| crystal | symmetry | case | method | remark | result | observed |
|---|---|---|---|---|---|---|
| monoclinic CaNi3Sb2(100) surface | C2/m | 14.2 Å thick film | LDA | - | average DOS within approximately ±0.2 eV of the Fermi level 0.712 states/eV per atom | - |
| trigonal Ni3AuInBi(11-20) surface | P3m1 | 8.8 Å thick film | HSE06 | - | computed band gap 0.00 eV | - |
| CaLa2Cu3 | P4/mmm | (110) surface, 10.0 Å film | PET-OMat-S (machine-learned potential) | - | specific surface energy 0.55 J m-2 | - |
| tetragonal Be4B | P4/nmm | Zn-on-Be substitution (ZnBe) (11-fold site), doped with 2.5% zinc | v2-sregTM | - | average DOS within approximately ±0.4 eV of the Fermi level 0.088 states/eV per atom | - |
| NbTi2Si2C5 | P3m1 | neutral Nb interstitial, 30-atom cell | HSE06 | doubtful: the cells may differ in a second way, such as a distortion that only some of them made, so their differences needn't come from the stated change | average DOS within approximately ±0.4 eV of the Fermi level 0.081 states/eV per atom | - |
| fergusonite YNbO4 | C2/c | Hf-on-Nb substitution (HfNb), sublattice concentration 1/4 | HSE06 | - | computed widest gap in the density of states around E_F 4.347 eV; computed occupied-unoccupied gap 0.394 eV; cell spin magnetic moment 1 μB; largest local magnetic moment (spin contribution) 0.366 μB | undoped YNbO4 (C2/c): optical gap 4.4 eV (luminescence excitation spectrum) |
| hexagonal FeCo5(10-10) surface | P-62m | 11.1 Å thick film | PBEsol | - | mean nearest-neighbour (NN) spacing 2.388 Å; z_max − z_min of the slab's atomic positions 9.669 Å; closest atom–atom distance 2.341 Å | - |
| Mn4Co5Pd | P4/mmm | - | r2SCAN | - | average DOS within approximately ±0.4 eV of the Fermi level 0.833 states/eV per atom; spin polarization around the Fermi energy 12.47 %; largest local magnetic moment (spin contribution) 3.316 μB | - |
| La2CuZnSi2 | P-6m2 | (11-20) surface, 8.3 Å film | HSE06 | - | computed band gap 0.00 eV | - |
| monoclinic HfVSi2O7 | C2 | N-on-O substitution (N_O) (site 1 of 4), sublattice concentration 1/21 | r2SCAN+D3(BJ)-ATM | - | cell spin magnetic moment 8 μB; largest local magnetic moment (spin contribution) 2.214 μB | - |
| tetragonal AlNbO4 | I41md | Hg-on-Al substitution (HgAl), sublattice concentration 1/6 | r2SCAN+rVV10 | doubtful: it includes the strain energy of another functional's geometry | ΔE_sub 9.61 eV | - |
| rhombohedral MoB3 | R-3m | P-on-B substitution (PB), sublattice concentration 1/24 | r2SCAN | - | average DOS within approximately ±0.4 eV of the Fermi level 0.202 states/eV per atom | - |
| tetragonal SrPtGe3(100) surface | I4mm | 9.0 Å thick film | r2SCAN+rVV10 | - | WF 4.10 eV | - |
| hexagonal CrSi2 | - | Au-on-Si substitution (AuSi), sublattice concentration 1/18 | OFR2 | doubtful: it includes the strain energy of another functional's geometry | ΔE_sub 2.40 eV | - |
| tetragonal Cu8SnGe | P422 | - | SCAN | - | average DOS within approximately ±0.4 eV of the Fermi level 0.281 states/eV per atom | - |
| rhombohedral Y4PdZn2Al | R-3m | - | LDA | - | average DOS within approximately ±0.2 eV of the Fermi level 0.669 states/eV per atom | - |
| tetragonal Ti2Ge(101) surface | I4/mcm | 3.9 Å thick film | HISS | doubtful: it includes the strain energy of another functional's geometry | specific surface energy 2.03 J m-2 | - |
| hexagonal Ta2Ni3Zn(10-10) surface | P63/mmc | 4.2 Å thick film | r2SCAN | - | WF 4.14 eV | - |
| Ca2Au3Zn4Al | P-4m2 | neutral Al-on-Au antisite (8-fold site), 30-atom cell, from the pure elements | HSE06 | doubtful: it includes the strain energy of another functional's geometry | energy of formation 0.51 eV | - |
| SrCaO4 | C2/m | - | LDA | doubtful: it includes the strain energy of another functional's geometry | E_form -2.31 eV per atom | - |
| orthorhombic AuCu5Zn2 | Pbam | neutral missing Cu atom (VCu) (site 2 of 3), 32-atom host supercell, chemical potentials taken from the elemental phases | rMS-RPBEl | doubtful: it includes the strain energy of another functional's geometry | energy of formation 0.86 eV | - |
| monoclinic Sn2Ge6Se7Te | Pm | neutral missing Ge atom (VGe) (site 3 of 6), 32-atom host supercell, chemical potentials taken from the elemental phases | MS0 | doubtful: it includes the strain energy of another functional's geometry | energy of formation 1.02 eV | - |
| CsCu3O2 | P-3m1 | Zn substituting for Cu, 1 in 18 | PBEsol | - | ΔE_sub 0.85 eV | - |
| monoclinic RbScCr2O8 | C2/m | neutral H interstitial defect (H_i), periodic cell with 48 atoms | HSE06 | doubtful | computed widest gap in the density of states around E_F 2.400 eV | - |
| monoclinic In3NP2 | Cm | neutral missing In atom (VIn) (site 4 of 6), 36-atom host supercell, chemical potentials taken from the elemental phases | HSE06 | doubtful: it includes the strain energy of another functional's geometry | energy of formation 3.00 eV | - |
| trigonal CoNiCu4(11-20) surface | P3m1 | 3.7 Å thick film | HSE06 | doubtful: the result may have an error that comes from the set-up or the analysis | largest local magnetic moment (spin contribution) 2.154 μB | - |
| tetragonal RaAgSF | P4/nmm | - | r2SCAN | - | unit-cell edge length a 4.338 Å; lattice constant c 9.528 Å | - |
| Mg13Co | C2/m | neutral Mg vacancy (site 2 of 5), 28-atom cell, Mg-rich | HSE06 | doubtful: it includes the strain energy of another functional's geometry | energy of formation 0.86 eV | - |
| Ti6CO2 | Pnnm | (001) surface, 8.9 Å film | HISS | - | computed band gap 0.00 eV | - |
| Hf3ZrSeTe7 | Cm | sheet, 1 layer | r2SCAN+D3(BJ) | - | WF 4.82 eV | - |
| stannite-type Cu2HgSnTe4 | - | Mo-on-Sn substitution (MoSn), sublattice concentration 1/4 | r2SCAN | doubtful: the k-mesh, or the interpolation on it, may be too coarse | volume change per atom -1.673 % | - |
| InGa4PAs4 | R3m | - | HSE06 | - | E_form -0.42 eV per atom | - |